Computed values

| Formula | Space group | System | Theory | Remark | Result |
|---|---|---|---|---|---|
| YPdGaO4 | I4mm | - | MACE-MPA-0 (machine-learned potential) | - | C11 287.6 GPa; C12 150.8 GPa; C13 28.43 GPa; C33 99.40 GPa; C44 -10.06 GPa |
| PbHgSeTe | P3m1 | - | MACE-MPA-0 (machine-learned potential) | - | C11 34.16 GPa; C12 16.87 GPa; C13 22.19 GPa; C33 43.41 GPa; C44 -0.12 GPa |
| Cu2AlSe2 | I4/mmm | - | PET-OMat-S (machine-learned potential) | doubtful: the cell is unstable against strain in DFT | C11 81.83 GPa; C12 14.84 GPa; C13 29.93 GPa; C33 123.6 GPa; C44 -30.10 GPa |
| Ag3Cu2PdSn2 | R3m | - | MACE-MPA-0 (machine-learned potential) | - | C11 128.9 GPa; C12 84.00 GPa; C13 68.67 GPa; C33 139.2 GPa; C44 6.55 GPa |
| TbCd2Ga | Fm-3m | - | MACE-MPA-0 (machine-learned potential) | - | C11 40.68 GPa; C12 50.83 GPa; C44 17.80 GPa |
| K3As5O9 | P31m | - | MACE-MPA-0 (machine-learned potential) | doubtful: the cell is unstable against strain in DFT | C11 23.64 GPa; C12 19.46 GPa; C13 4.55 GPa; C33 23.89 GPa; C44 -1.39 GPa |
| YAuOSe | R3m | - | MACE-MPA-0 (machine-learned potential) | - | C11 84.00 GPa; C12 89.34 GPa; C13 47.86 GPa; C33 69.63 GPa; C44 7.17 GPa |
| Na2O | Pn-3m | lattice parameters set to Ag2O values | PBEsol+D3 | - | C11 40.97 GPa; C12 65.62 GPa; C44 6.38 GPa |
| cuprite-type Ag2O | - | - | LDA | - | C11 103.6 GPa; C12 107.9 GPa; C44 -6.89 GPa |
| NiZrP2 | P4/nmm | - | SevenNet-0 (machine-learned potential) | - | C11 218.4 GPa; C12 114.6 GPa; C13 119.8 GPa; C33 216.2 GPa; C44 -9.04 GPa |
| SnSi3 | P-4m2 | on the lattice of GeSi3 | GFN1-xTB (tight binding) | - | C11 154.8 GPa; C12 80.49 GPa; C13 99.88 GPa; C33 141.4 GPa; C44 -20.14 GPa |
| IrNiSi | F-43m | - | LDA | doubtful: the cell is unstable against strain in DFT | C11 236.3 GPa; C12 231.9 GPa; C44 -36.40 GPa |
| Ba2CuTe3 | P-6 | - | PET-OMat-S (machine-learned potential) | - | C11 34.57 GPa; C12 35.92 GPa; C13 -1.97 GPa; C33 47.15 GPa; C44 -1.86 GPa |
| MnCd | Pm-3m | - | MACE-MPA-0 (machine-learned potential) | not the ground state | C11 74.55 GPa; C12 78.44 GPa; C44 70.95 GPa |
| Mg6Zn2AlN | P4/mmm | - | PBE | - | C11 80.38 GPa; C12 6.13 GPa; C13 13.04 GPa; C33 97.15 GPa; C44 -6.44 GPa |
| Mo2Co | Fm-3m | - | PET-OMat-S (machine-learned potential) | doubtful: the cell is unstable against strain in DFT | C11 236.3 GPa; C12 200.1 GPa; C44 -24.45 GPa |